Calculated properties

1. bare RuAl(110), surface Al atom (bonded to 6 Ru and 3 Al, and to N of the adsorbate; 0.1 Å above the adsorbate-free surface's top heavy atom) beside reacted Sn(NMe2)4 (split into C6H18N3Sn (on Al and Ru) and C2H6N (on Al and Ru)), coverage 1.00 per nm²: RPBE ΔSCF on r2SCAN+rVV10 geometries (remark: its lab check passed, but had no case like this; other products may be lower) core-level Al 2p3/2 binding-energy shift (relative to the substrate's own line) 0.43 eV
2. gaseous MoCl2(NCMe)2, name: bis(acetonitrile)dichloromolybdenum: PBE0-D3(BJ)//ωB97X-D3(BJ) (remark: not checked against measurements) vertical ionization energy 6.64 eV, adiabatic ionization energy 6.14 eV
3. SnAuLi2 (space group F-43m, No. 216): PBEsol + Boltzmann transport with electron-phonon scattering (remark: the same calculation in r2SCAN missed its lab check) phonon-limited resistivity at 295 K 9.77 μΩ cm, electron mean free path at 295 K, as ρλ over the phonon-limited resistivity 12.1 nm
4. gaseous Cu(CO)2, name: dicarbonylcopper: ωB97M-V without VV10//ωB97X-D3(BJ) (remark: not checked against measurements) mean static electronic polarizability 15.7 Å³
5. (2×2)-O/Ru(0001) (1/4 ML O, hcp) with an additional 15.9 Cl nm⁻² adsorbed, lateral cell area of 1.01 nm²: r2SCAN+rVV10 (remark: a rebuilt layer, which a real surface needn't reach; this method missed its lab check on level shifts) work function 6.03 eV, change in work function from the unmodified surface 0.74 eV
6. peroxide defect formed by hole self-trapping (charge state +2) in low-density a-InGaZnO4 (4.75 g/cm³), in a few-Å radius around an O site at the VB edge (original nearest neighbors Zn 1.92 Å, Zn 1.94 Å, In 2.12 Å), EF at the CB edge, perfect film as reference: r2SCAN meta-GGA (remark: a learned potential made the glass; not checked against measurements, and a related check on crystals missed; one site in one model; includes a lasting rearrangement of the glass; the holes would rather be in the valence band) formation energy (charge +2) 3.24 eV
7. h-BN, V_{B}–H_{i}, at the measured lattice, charge -2, C1 symmetry, local vibrational mode: the only one, mainly a stretch of N-H: DFT (PBEsol) (remark: the structure may be metastable in r2SCAN; rough, as the stretch pulls hard on its neighbours) harmonic wavenumber 2382 cm-1
8. a-In–Ga–Zn–O with cation ratio In:Ga:Zn = 1:1:4, O atom (bonded to 4 Zn; 3.17 Å from the defect) at an O vacancy holding two H (charge +2; as one H on metal and a hydroxyl; the missing O was bonded to 1 Ga and 2 Zn; nearest metals Ga at 1.8 Å, Zn at 1.9 Å, Zn at 2.9 Å, Ga at 3.3 Å and Zn at 3.4 Å): r2SCAN meta-GGA (remark: not checked against measurements; a learned potential made the glass; without the cell's charged background, about 0.2 eV higher per unit of positive charge; with the core hole its sign may differ) initial-state O 1s binding-energy shift (relative to its element's mean in the defect-free film) 0.10 eV, initial-state O 1s binding-energy shift (relative to the same atom without the defect) 0.09 eV